Calculated properties

crystal	symmetry	theory	bulk modulus [GPa]
ZnH(OH)	P3m1	r²SCAN+rVV10	44
Sr₃Y₈CuF₃₂	P1	r²SCAN	69
PbBi8Sc7Te24	R3m	r²SCAN+rVV10	30
Nb₁₅AlC₁₆	Im-3m	r²SCAN	306
Sr₃Cd₂As₂Se₂	Pnnm	r²SCAN+rVV10	47
AlHfTaN₄	P2₁/c	r²SCAN	279
Hf₂Hg	P6₃/mmc	r²SCAN	103
RbTi10O3N8	R-3m	r²SCAN+rVV10	244
TiGeSi10N16	Pm	r²SCAN	234
MgSc₄Al₆O₁₆	P2/c	r²SCAN	153
TaAsO4	P21/c	r²SCAN	77
CuBe₂AlTe₄	Pmn2₁	r²SCAN+rVV10	60
LaSI	Pbca	r²SCAN	41
La₂PtN₂	I4/mmm	r²SCAN+rVV10	131
La₂₃GdCu₇AuO₄₈	Cm	r²SCAN+U	127
Sc9Co4Ga2Si	P4/mmm	r²SCAN	83